Within r²SCAN+rVV10, Rb4Ce3USe8 (space group R-3m) is found to have an enthalpy of formation of -1.92 eV per atom. Within r²SCAN, Ta2RhPd (space group I4/mmm) is found to have an ωp of 6.59 eV, a Fermi velocity vF (rms) of 6.00 ×10⁵ m/s, a resistivity–mean free path product (ρλ) of 7.31 ×10⁻¹⁶ Ω m², a lowest plasma frequency ωp of 6.45 eV, a largest principal value of ωp of 6.87 eV and a product of resistivity and electron mean free path along the most favourable axis of 6.85 ×10⁻¹⁶ Ω m².